Simulation summary

## a-InGaZnO (In:Ga:Zn = 1:2:1), In atom (with a share of the trapped electrons; neighbours O at 2.09, 2.15, 2.32 and 2.36 Å; nearest metal Ga at 2.67 Å; 1.62 Å from the defect) at an O vacancy (charge 0; the missing O was bonded to 1 In, 2 Ga and 1 Zn; nearest metals Ga at 1.6 Å, In at 1.6 Å, Zn at 1.9 Å, Ga at 3.2 Å and Ga at 3.2 Å)
r²SCAN ΔSCF results
remark: not checked against measurements; a learned potential made the glass; includes a lasting rearrangement of the glass
In 3d BE shift vs. mean In BE of the defect-free film: -0.26 eV

## amorphous InGaZnO4 of low density (5.53 g/cm³), In atom (neighbours O at 2.10, 2.11, 2.12, 2.12 and 2.30 Å; nearest metal Zn at 2.93 Å), defect-free, quenched sample 7
LAK ΔSCF on r²SCAN geometries results
remark: not checked against measurements; a learned potential made the glass
In 3d BE shift vs. mean In BE of the defect-free film: 0.31 eV

## diamond cubic Si (Fd-3m), In on Si's site next to Te on Si's site, charge +1, atom: In with 3 Si at 2.49 Å and 1 Te at 2.85 Å, part of the defect
r²SCAN ΔSCF results
remark: such values missed their lab check, which had only other elements; one k-point can split like atoms by about 0.3 eV
In 3d core-level shift with respect to In_Si in the -1 charge state: 1.16 eV
In 3d initial-state CLS vs. In_Si (q = -1): 1.07 eV
final-state relaxation contribution to the In 3d BE shift (reference: In on the Si sublattice at charge -1): 0.09 eV

## a-In-Zn-O (cation ratio In:Zn = 1:2), In atom (with a share of the trapped electrons; neighbours O at 2.16, 2.16 and 2.28 Å; nearest metal Zn at 2.73 Å; 3.01 Å from the defect) at interstitial H (charge -1; as a hydroxyl; nearest metals In at 2.6 Å, Zn at 2.7 Å, In at 2.8 Å, Zn at 2.8 Å and Zn at 2.9 Å)
HSE06 ΔSCF on r²SCAN geometries results
remark: not checked against measurements; a learned potential made the glass; metals trap two of the electrons, and in HSE06 such forms are almost never as stable as charge +1; includes a lasting rearrangement of the glass; without the cell's charged background, about 0.2 eV higher per unit of positive charge
In 3d BE shift vs. mean In BE of the defect-free film: 0.27 eV

## a-InGaZnO (In:Ga:Zn = 2:2:1), In atom (with a share of the trapped electrons; neighbours O at 2.13, 2.21, 2.25, 2.37 and 2.45 Å; nearest metal Ga at 2.59 Å; 3.74 Å from the defect) at interstitial H (charge -1; as a hydroxyl; nearest metals Zn at 2.3 Å, Zn at 2.4 Å, Ga at 2.7 Å, Zn at 2.7 Å and Ga at 2.7 Å)
r²SCAN ΔSCF results
remark: not checked against measurements; a learned potential made the glass; the structure isn't a minimum in HSE06; metals trap two of the electrons, and in HSE06 such forms are almost never as stable as charge +1; without the cell's charged background, about 0.2 eV higher per unit of positive charge
In 3d BE shift vs. mean In BE of the defect-free film: -0.42 eV

## a-In-Ga-O (cation ratio In:Ga = 3:1), In atom (neighbours O at 2.11, 2.14, 2.15, 2.21, 2.34 and 2.40 Å; nearest metal In at 3.24 Å; 2.05 Å from the defect) at an O vacancy (charge +2; the missing O was bonded to 2 In and 1 Ga; nearest metals In at 2.1 Å, Ga at 2.4 Å, In at 2.8 Å, In at 3.1 Å and In at 3.5 Å)
r²SCAN ΔSCF results
remark: not checked against measurements; a learned potential made the glass; includes a lasting rearrangement of the glass; without the cell's charged background, about 0.2 eV higher per unit of positive charge
In 3d BE shift vs. mean In BE of the defect-free film: 0.36 eV

## a-InGaZnO (In:Ga:Zn = 3:2:1), In atom (neighbours O at 2.02, 2.16, 2.19, 2.21 and 2.25 Å; nearest metal Ga at 2.96 Å; 2.54 Å from the defect) at an O vacancy (charge +2; the missing O was bonded to 3 In and 1 Ga; nearest metals In at 2.1 Å, In at 2.5 Å, In at 2.5 Å, Ga at 2.8 Å and Ga at 3.7 Å)
HSE06 ΔSCF on r²SCAN geometries results
remark: not checked against measurements; a learned potential made the glass; without the cell's charged background, about 0.2 eV higher per unit of positive charge
In 3d BE shift vs. mean In BE of the defect-free film: 0.17 eV

## amorphous In2O3, In atom (neighbours O at 2.05, 2.13, 2.19 and 2.20 Å; H at 1.88 Å; nearest metal In at 3.32 Å; 1.88 Å from the defect) at an O vacancy holding one H (charge +1; as H on metal; the missing O was bonded to 3 In; nearest metals In at 2.2 Å, In at 2.2 Å, In at 2.3 Å, In at 3.8 Å and In at 3.8 Å)
HSE06 ΔSCF on r²SCAN geometries results
remark: not checked against measurements; a learned potential made the glass; without the cell's charged background, about 0.2 eV higher per unit of positive charge
In 3d BE shift vs. mean In BE of the defect-free film: 0.33 eV

## a-HfO₂/a-In₃GaZn₂O₈ stack, In atom (bonded to 4 O at 2.06 to 2.20 Å and 1 N at 2.20 Å; bonded to the added N; 3.1 Å into the amorphous In3GaZn2O8 from the interface) at N on O's site with added H (charge 0; 2.4 Å into the amorphous In3GaZn2O8 from the interface) in a stack
HSE06 ΔSCF results
remark: atoms' shifts narrowly missed their lab check; one small model of the interface; a lower structure may be missing
In 3d BE shift (reference: mean peak position inside the amorphous In₃GaZn₂O₈, defect absent): -0.41 eV

## a-InGaZnO (In:Ga:Zn = 5:1:3), In atom (neighbours O at 2.10, 2.10, 2.13, 2.22 and 2.23 Å; H at 2.02 Å; nearest metal Zn at 3.26 Å; 2.02 Å from the defect) at interstitial H (charge -1; as H on metal; nearest metals In at 2.0 Å, In at 2.0 Å, Zn at 2.4 Å, Zn at 2.8 Å and In at 3.6 Å)
r²SCAN ΔSCF results
remark: not checked against measurements; a learned potential made the glass; usually not the lowest form at this charge; without the cell's charged background, about 0.2 eV higher per unit of positive charge
In 3d BE shift vs. mean In BE of the defect-free film: -0.36 eV

## a-In-Ga-O (cation ratio In:Ga = 1:1), In atom (with a share of the trapped electrons; neighbours O at 2.07, 2.17, 2.26 and 2.37 Å; nearest metal Ga at 2.65 Å; 1.45 Å from the defect) at an O vacancy (charge 0; the missing O was bonded to 1 In and 3 Ga; nearest metals In at 1.5 Å, Ga at 1.6 Å, Ga at 2.7 Å, Ga at 2.7 Å and Ga at 3.1 Å)
HSE06 ΔSCF on r²SCAN geometries results
remark: not checked against measurements; a learned potential made the glass; includes a lasting rearrangement of the glass
In 3d BE shift vs. mean In BE of the defect-free film: -0.47 eV

## a-InGaZnO (In:Ga:Zn = 2:1:1), In atom (neighbours O at 2.05, 2.11, 2.16, 2.17 and 2.18 Å; nearest metal Zn at 3.06 Å; 2.52 Å from the defect) at interstitial H (charge +1; as a hydroxyl; nearest metals In at 2.5 Å, Ga at 2.7 Å, In at 2.7 Å, In at 2.8 Å and In at 3.1 Å)
LAK ΔSCF on r²SCAN geometries results
remark: not checked against measurements; a learned potential made the glass; without the cell's charged background, about 0.2 eV higher per unit of positive charge
In 3d BE shift vs. mean In BE of the defect-free film: 0.56 eV

## a-In-Zn-O (cation ratio In:Zn = 1:1), In atom (neighbours O at 2.12, 2.13, 2.15, 2.20 and 2.23 Å; nearest metal Zn at 3.11 Å; 3.04 Å from the defect) at interstitial H (charge +1; as a hydroxyl; nearest metals In at 2.6 Å, Zn at 2.6 Å, In at 2.7 Å, In at 2.9 Å and In at 3.0 Å)
r²SCAN ΔSCF results
remark: not checked against measurements; a learned potential made the glass; includes a lasting rearrangement of the glass; without the cell's charged background, about 0.2 eV higher per unit of positive charge
In 3d BE shift vs. mean In BE of the defect-free film: 0.13 eV

## a-Al₂O₃/a-InGaZnO₄ stack, In atom (bonded to 6 O at 2.06 to 2.33 Å; 3.5 Å from the defect's centre; 4.3 Å into the amorphous InGaZnO4 from the interface) at a Ga vacancy with added 2 H (charge +1; 2.0 Å into the amorphous InGaZnO4 from the interface) in a stack
r²SCAN ΔSCF on HSE06 geometries results
remark: atoms' shifts narrowly missed their lab check; one small model of the interface; includes a wider rearrangement of the stack; a lower structure may be missing
In 3d BE shift (reference: mean peak position inside the amorphous InGaZnO₄, defect absent): -0.05 eV

## a-In-Zn-O (cation ratio In:Zn = 1:3), In atom (neighbours O at 2.13, 2.16, 2.22, 2.24, 2.29 and 2.32 Å; nearest metal Zn at 3.01 Å), non-defective cell, melt-quench realization 3
LAK ΔSCF on r²SCAN geometries results
remark: not checked against measurements; a learned potential made the glass
In 3d BE shift vs. mean In BE of the defect-free film: 0.08 eV

## a-InGaZnO (In:Ga:Zn = 3:1:1), In atom (with a share of the trapped electrons; neighbours O at 2.15, 2.19, 2.27 and 2.31 Å; nearest metal In at 2.78 Å; 1.77 Å from the defect) at an O vacancy holding one H (charge -1; as H on metal; the missing O was bonded to 3 In; nearest metals In at 1.8 Å, In at 2.0 Å, In at 2.5 Å, Zn at 2.6 Å and In at 3.6 Å)
r²SCAN ΔSCF results
remark: not checked against measurements; a learned potential made the glass; metals trap two of the electrons, and in HSE06 such forms are almost never as stable as charge +1; without the cell's charged background, about 0.2 eV higher per unit of positive charge
In 3d BE shift vs. mean In BE of the defect-free film: -0.28 eV